{"formula": "Zr(TeO3)2", "sg": "P21", "xc": "r²SCAN", "net moment [μB/atom]": 0.00}
{"formula": "Dy₂O₂Te (dysprosium oxytelluride)", "sg": "#15", "xc": "HSE", "density [g/cm³]": 8.38}
{"formula": "BiAl₂Te₂ (bismuth aluminum telluride)", "sg": "#164", "xc": "HSE", "theoretical band gap [eV]": 0.23}
{"formula": "Nb₅Te₄ (niobium telluride)", "sg": "#87", "xc": "r2SCAN+rVV10", "share of sunlight that a flat surface absorbs [%]": 47, "redness a* less yellowness b*": -4}
{"formula": "GaCl (gallium monochloride)", "sg": "#63", "xc": "r²SCAN", "electronic permittivity": 6.60}
{"formula": "LiAgPdCl₆ (lithium silver palladium chloride)", "sg": "#149", "xc": "r²SCAN", "hole mass in the heaviest direction [mₑ]": 1.05, "holes' distance to the next band at their edge [eV]": 0.66, "greatest mass of either carrier in any direction [mₑ]": 1.05, "greater of the two carriers' density-of-states masses [mₑ]": 1.50}
{"formula": "intermetallic PdBe₄Zn", "sg": "#216", "xc": "r²SCAN", "volume [Å³/atom]": 9.7}
{"formula": "intermetallic Lu₂TcAg", "sg": "#123", "xc": "r²SCAN", "phonon-limited resistivity at 300 K along the best direction [μΩ cm]": 9.69, "ratio of the highest to the lowest resistivity by direction": 2.99, "phonon-limited resistivity at 77 K by Ziman's formula in r2SCAN [μΩ cm]": 3.29, "rise of the phonon-limited resistivity with temperature at 300 K in r2SCAN [% per K]": 0.35, "Drude lifetime of the electrons at 300 K in r2SCAN [fs]": 14.4, "plasma energy in r2SCAN [eV]": 4.42}
{"formula": "Sr₂(O₂)(OH)₂", "sg": "#12", "xc": "HSE", "theoretical band gap [eV]": 4.79}
{"formula": "GaThN (gallium thorium nitride)", "sg": "#129", "xc": "r2SCAN+rVV10", "least plasma energy over polarisations [eV]": 1.04, "share of sunlight that a flat surface absorbs [%]": 41, "plasmonic quality −ε1/ε2 at 1064 nm": 1.73, "reflectance at 1064 nm [%]": 67, "transmittance of daylight through a film 10 nm thick [%]": 62, "contrast of the reflectance between polarisations at 1064 nm [points]": 58}
{"formula": "AsPO₄", "sg": "#9", "xc": "r²SCAN", "theoretical least direct gap [eV]": 4.82}
{"formula": "Cs2SnI6", "sg": "Fm-3m", "case": "element: Cs", "xc": "r2SCAN+rVV10, harmonic", "lowest optical phonon at Γ (negative if imaginary) by r2SCAN [cm⁻¹]": 14, "highest phonon at Γ without the LO shift by r2SCAN [cm⁻¹]": 162, "lowest phonon among the waves that double the cell (negative if imaginary) by r2SCAN [cm⁻¹]": 17, "most imaginary phonon (negative, or 0 if there is none) by r2SCAN [cm⁻¹]": 0, "top of the phonon spectrum by r2SCAN [cm⁻¹]": 178, "mean phonon frequency by r2SCAN [cm⁻¹]": 69}
{"formula": "Hf2CoCuSn2", "sg": "P-42c", "xc": "r²SCAN", "density [g/cm³]": 10.48, "energy above competing phases [meV/atom]": -101, "cohesive energy [eV/atom]": 5.10}
{"formula": "CeNiC₂ (cerium nickel carbide)", "sg": "#38", "xc": "r²SCAN", "volume [Å³/atom]": 13.2}
{"formula": "intermetallic BaCaSn", "sg": "#129", "xc": "r2SCAN+rVV10", "density [g/cm³]": 4.28, "cohesive energy [eV/atom]": 3.46}
{"formula": "BaNi2Al9", "sg": "P6/mmm", "xc": "r²SCAN", "phonon-limited resistivity at 300 K along the best direction in r2SCAN [μΩ cm]": 19.78, "ratio of the highest to the lowest resistivity by direction in r2SCAN": 1.5, "phonon-limited resistivity at 77 K by Ziman's formula in r2SCAN [μΩ cm]": 3.36, "rise of the phonon-limited resistivity with temperature at 300 K in r2SCAN [% per K]": 0.38, "Drude lifetime of the electrons at 300 K [fs]": 11.6, "plasma energy in r2SCAN [eV]": 4.08}